Calculated properties

| formula | space group | theory | result |
|---|---|---|---|
| rhombohedral MgSb$_{8}$ | R$\bar{3}$ | r²SCAN+rVV10 | modulus of rigidity 24 GPa; E-modulus 61 GPa |
| trigonal SnSe$_{2}$O$_{8}$ | P$\bar{3}$ | r²SCAN+rVV10, averaged at 300 K | direction-averaged hole mass 8.44 m_e |